{"formula": "β-Sn", "sg": "I41/amd", "xc": "DFT (PBEsol)", "cell length a [Å]": 5.807, "cell length c [Å]": 3.192, "ρ [g cm⁻³]": 7.323, "⟨dNN⟩ [Å]": 3.011, "mean nearest-neighbour (NN) distance of tin for a coordination number of 6 [Å]": 3.072, "measured": "a = 5.832, c = 3.182 Å (beta (white tin), 298 K, average of several determinations), density = 7.29 g/cm³ (β (white, body-centred tetragonal))"}
{"formula": "(10-10) wurtzite GaSb surface", "sg": "P6_3mc", "case": "11.2 Å film", "xc": "DFT (PBEsol)", "E_surf [J/m^2]": 0.47}
{"formula": "AlB2-type TiB2", "case": "molybdenum atom occupying a titanium lattice site, 1 in 8", "xc": "r2SCAN meta-GGA", "substitutional energy [eV]": 2.09}
{"formula": "(010) orthorhombic TiSi2 surface", "sg": "Immm", "case": "5.1 Å film", "xc": "r2SCAN meta-GGA", "density of states at the Fermi level [states/eV per atom]": 0.743}
{"formula": "(100) FeB-type HfSi surface", "case": "13.8 Å film", "xc": "r2SCAN meta-GGA", "near-Fermi-level density of states (DOS, window half-width ≈ 0.2 eV) [states/eV per atom]": 0.416}
{"formula": "Y6TaNbO14", "sg": "C2/m", "xc": "DFT (PBE)", "remark": "doubtful: the cell and its end members may not have kept one structure", "enthalpy of mixing ΔH_mix from the Cmcm end members Y3TaO7 and Y3NbO7 [meV atom⁻¹]": 0.068}
{"formula": "rock-salt CsCl", "sg": "Fm-3m", "case": "Rb substituting for Cs, 1 in 16", "xc": "SevenNet-0 (machine-learned potential)", "substitutional energy [eV]": -0.01}
{"formula": "hexagonal ordered Ta0.5Nb0.5C", "sg": "P-6", "xc": "PET-OMat-S (machine-learned potential)", "remark": "doubtful: the cell's symmetry or starting geometry may have kept it from a lower structure", "isotropic shear modulus μ (Hill approximation) [GPa]": 123.3, "E_VRH [GPa]": 318.0, "elastic stiffness coefficient c11 [GPa]": 382.4, "elastic stiffness coefficient c12 [GPa]": 191.8, "elastic stiffness coefficient c13 [GPa]": 138.1, "elastic stiffness coefficient c33 [GPa]": 586.9}